monoclinic (P21/c) HfO2 with La on 12.5% of the cation sites and F on 6.25% of the anion sites, stress-free, one quasi-random Hf28La4O60F4 cell | r2SCAN meta-GGA (remark: not checked against measurements) | shortest lattice parameter of the pseudocubic cell 5.224 Å | intermediate pseudocubic lattice constant 5.227 Å | pseudocubic long-axis length 5.389 Å
tetragonal (P42/nmc) Hf0.5Zr0.5O2 with Ge on 6.25% of the cation sites, clamped to the polar phase's (001) plane at +2% biaxial strain, in its own lowest orientation, one quasi-random Hf15Zr15Ge2O64 cell | GGA-PBEsol (remark: not checked against measurements; the tetragonal cell is distorted, and is tetragonal only on average) | shortest lattice parameter of the pseudocubic cell 5.036 Å | intermediate pseudocubic lattice constant 5.115 Å | pseudocubic long-axis length 5.372 Å
ZrO₂, tetragonal, S.G. P42/nmc, cation sites 6.25% La and 3.12% W, stress-free, one quasi-random Zr29La2WO64 cell | HSE06 hybrid DFT (remark: not checked against measurements) | shortest lattice parameter of the pseudocubic cell 5.118 Å | intermediate pseudocubic lattice constant 5.118 Å | pseudocubic long-axis length 5.238 Å
monoclinic (P21/c) Hf0.5Zr0.5O2 with Sm on 6.25% of the cation sites and compensating vacancies on 1.56% of the O sites, stress-free, one quasi-random Hf15Zr15Sm2O63 cell | r2SCAN meta-GGA (remark: not checked against measurements) | shortest lattice parameter of the pseudocubic cell 5.178 Å | intermediate pseudocubic lattice constant 5.215 Å | pseudocubic long-axis length 5.350 Å
antipolar orthorhombic Pbca HfO₂, clamped to the polar phase's (011) plane at -1% biaxial strain, in its own lowest orientation | r2SCAN+rVV10 (remark: not checked against measurements) | shortest lattice parameter of the pseudocubic cell 4.992 Å | intermediate pseudocubic lattice constant 5.043 Å | pseudocubic long-axis length 5.179 Å
tetragonal (P42/nmc) Hf0.5Zr0.5O2 with Si on 9.38% of the cation sites, stress-free, one quasi-random Zr15Hf14Si3O64 cell | GGA-PBEsol (remark: not checked against measurements; the tetragonal cell is distorted, and is tetragonal only on average) | shortest lattice parameter of the pseudocubic cell 5.023 Å | intermediate pseudocubic lattice constant 5.026 Å | pseudocubic long-axis length 5.221 Å
tetragonal (P42/nmc) HfO2 with Zr on 25% of the cation sites, with the dopants filling adjacent cation planes in turn, normal to the polar phase's b axis, stress-free, Hf24Zr8O64 cell | DFT-LDA | shortest lattice parameter of the pseudocubic cell 5.010 Å | intermediate pseudocubic lattice constant 5.011 Å | pseudocubic long-axis length 5.104 Å
antipolar orthorhombic ZrO₂ (space group Pbca) in which gadolinium substitutes for 6.25% of the cations and fluorine for 3.12% of the anions, stress-free, one quasi-random Zr30Gd2O62F2 cell | DFT-LDA (remark: not checked against measurements) | shortest lattice parameter of the pseudocubic cell 5.008 Å | intermediate pseudocubic lattice constant 5.060 Å | pseudocubic long-axis length 5.229 Å
P42/nmc-phase ZrO₂ with 12.5% Ta cation substitution compensated by vacancies on 3.12% of the cation sites, stress-free, one quasi-random Zr27Ta4O64 cell | HSE06 hybrid DFT (remark: not checked against measurements; the tetragonal cell is distorted, and is tetragonal only on average) | shortest lattice parameter of the pseudocubic cell 5.069 Å | intermediate pseudocubic lattice constant 5.074 Å | pseudocubic long-axis length 5.212 Å
polar orthorhombic (Pca21) Hf0.5Zr0.5O2 with Al on 6.25% of the cation sites and compensating vacancies on 1.56% of the O sites, clamped to the polar phase's (001) plane at 0% biaxial strain, in its own lowest orientation, one quasi-random Hf15Zr15Al2O63 cell | GGA-PBEsol (remark: not checked against measurements) | shortest lattice parameter of the pseudocubic cell 5.014 Å | intermediate pseudocubic lattice constant 5.045 Å | pseudocubic long-axis length 5.230 Å
ZrO₂:In,Nb (3.12 and 3.12 cat%, respectively) in the monoclinic P21/c phase, stress-free, one quasi-random Zr30InNbO64 cell | GGA-PBEsol (remark: not checked against measurements) | shortest lattice parameter of the pseudocubic cell 5.124 Å | intermediate pseudocubic lattice constant 5.207 Å | pseudocubic long-axis length 5.294 Å
antipolar orthorhombic HfO₂ (space group Pbca) in which aluminum substitutes for 6.25% of the cations and fluorine for 3.12% of the anions, stress-free, one quasi-random Hf30Al2O62F2 cell | r2SCAN+rVV10 (remark: not checked against measurements) | shortest lattice parameter of the pseudocubic cell 4.980 Å | intermediate pseudocubic lattice constant 5.040 Å | pseudocubic long-axis length 5.187 Å